Relaxed structures from a DFT study of Al on Si's site next to O on C's site in SiC (P63mc); 4H polytype, on the Si site with 4 C at 1.88 to 1.89 Å and the C site with 4 Si at 1.88 to 1.90 Å

They can include metastable forms, forms that only their symmetry keeps from distorting, and reference structures, such as a clean host or a free molecule. Many lattices were held, and may come from another functional. Learned potentials proposed many of the starting structures, and made any amorphous part.

A supercell with the defect (1 Al, 79 C, 1 O and 79 Si atoms, charge +1), relaxed in r2SCAN:
160
Lattice="-6.1558 10.6622 0 7.6948 -2.6655 -10.0772 -12.3116 -5.3311 0" pbc="T T T"
Si -6.16 -0.008 -10.074
Si -3.074 -0.014 -10.067
Si 0.012 -0.004 -10.075
Si -4.693 2.61 -10.054
Si -1.456 2.612 -10.054
Si -7.694 2.665 -10.076
Al -3.075 5.413 -10.065
C -6.154 -5.329 -8.188
C -3.077 -5.329 -8.187
C -7.693 -2.663 -8.19
C -4.615 -2.665 -8.187
C -1.537 -2.665 -8.189
C 1.542 -2.667 -8.193
C 4.62 -2.667 -8.191
C -9.227 0.003 -8.191
C -6.149 0.002 -8.189
C -3.076 -0.001 -8.187
C 0.001 0.003 -8.192
C 3.08 0 -8.191
C -10.767 2.668 -8.19
C -7.688 2.67 -8.191
C -4.597 2.678 -8.209
C -1.554 2.678 -8.21
C 1.538 2.67 -8.193
C -6.155 5.333 -8.19
C 0.004 5.334 -8.19
C -3.076 5.317 -8.123
Si -4.616 -6.219 -7.561
Si -6.155 -3.554 -7.559
Si -3.076 -3.553 -7.558
Si 0.004 -3.552 -7.559
Si -7.694 -0.888 -7.558
Si -4.615 -0.894 -7.553
Si -1.534 -0.891 -7.557
Si 1.543 -0.892 -7.56
Si 4.619 -0.89 -7.562
Si -9.232 1.778 -7.56
Si -6.159 1.776 -7.561
Si -3.076 1.77 -7.556
Si 0.008 1.776 -7.561
Si 3.079 1.776 -7.561
Si -7.693 4.449 -7.558
Si 1.542 4.449 -7.559
Si -3.075 7.102 -7.553
Si 0.003 7.111 -7.56
Si -4.612 4.46 -7.547
Si -1.54 4.461 -7.546
C -7.693 -6.218 -5.66
C -9.235 -3.553 -5.669
C -6.154 -3.552 -5.659
C -3.077 -3.552 -5.659
C -10.769 -0.886 -5.666
C -7.692 -0.886 -5.666
C -4.614 -0.89 -5.655
C -1.537 -0.887 -5.666
C 1.54 -0.886 -5.665
C -12.309 1.777 -5.663
C -9.229 1.779 -5.665
C -6.149 1.782 -5.671
C -3.077 1.781 -5.67
C -0.004 1.781 -5.671
C -10.771 4.443 -5.661
C -7.695 4.446 -5.659
C -4.623 4.439 -5.655
C -1.53 4.439 -5.655
C -6.151 7.108 -5.665
C -3.075 7.114 -5.656
Si -6.155 -5.331 -5.055
Si -9.233 5.333 -5.054
Si -7.699 -2.663 -5.046
Si -4.615 -2.666 -5.039
Si -1.53 -2.664 -5.044
Si -12.306 0 -5.038
Si -9.231 0 -5.041
Si -6.154 0.003 -5.042
Si -3.072 0.003 -5.04
Si 0.002 0.001 -5.042
Si 3.078 0.003 -5.044
Si -10.77 2.662 -5.045
Si -7.692 2.667 -5.044
Si -4.614 2.668 -5.036
Si -1.536 2.669 -5.036
Si 1.54 2.669 -5.044
Si -6.153 5.334 -5.038
Si -3.075 5.332 -5.042
Si -4.612 7.999 -5.039
Si -1.536 7.996 -5.04
C -9.229 -5.33 -3.152
C -10.775 -2.665 -3.155
C -7.7 -2.666 -3.161
C -9.232 0 -3.152
C -6.154 0.004 -3.16
C -3.074 0.003 -3.159
C 0.004 0.002 -3.153
C -10.769 2.663 -3.151
C -7.692 2.667 -3.154
C -4.615 2.664 -3.15
C -1.539 2.665 -3.151
C -3.076 5.331 -3.151
C -7.684 7.997 -3.16
C -4.611 7.998 -3.151
C -4.615 -2.67 -3.113
C -12.309 0.001 -3.149
C -13.845 2.667 -3.149
C -12.306 5.33 -3.134
C -9.234 5.331 -3.134
C -6.156 5.333 -3.148
Si -10.77 6.211 -2.63
Si -10.77 -4.44 -2.523
Si -7.701 -4.432 -2.531
Si -12.312 -1.778 -2.52
Si -9.239 -1.777 -2.521
Si -6.18 -1.764 -2.515
Si -3.048 -1.764 -2.514
Si -13.848 0.886 -2.522
Si -10.77 0.882 -2.52
Si -7.693 0.888 -2.522
Si -4.613 0.887 -2.521
Si -1.534 0.891 -2.519
Si -12.307 3.539 -2.528
Si -9.23 3.54 -2.529
Si -15.385 3.554 -2.521
Si -6.15 3.554 -2.521
Si -3.075 3.554 -2.519
Si -7.682 6.231 -2.529
Si -4.612 6.222 -2.522
Si -6.145 8.888 -2.52
C -6.227 -1.749 -0.66
O -10.77 6.122 -0.664
C -9.156 8.912 -0.659
C -10.759 -4.438 -0.627
C -12.313 -1.773 -0.625
C -9.249 -1.778 -0.625
C -13.847 0.891 -0.626
C -10.772 0.891 -0.624
C -7.702 0.902 -0.627
C -4.613 0.885 -0.627
C -1.526 0.9 -0.624
C -15.375 3.557 -0.625
C -12.294 3.558 -0.629
C -9.243 3.561 -0.631
C -6.155 3.557 -0.626
C -3.077 3.556 -0.625
C -13.821 6.231 -0.633
C -7.715 6.231 -0.632
C -4.619 6.224 -0.626
C -6.132 8.885 -0.625
Si -12.304 -5.328 -0.002
Si -13.848 -2.661 -0.001
Si -10.778 -2.661 0
Si -7.702 -2.641 -0.001
Si -12.311 -0.002 0
Si -9.233 -0.001 0
Si -6.161 0 -0.008
Si -3.062 0 -0.008
Si -16.918 2.669 0
Si -4.612 2.662 -0.002
Si -6.148 5.329 0.001
Si -3.079 5.33 0
Si -7.681 8.023 0
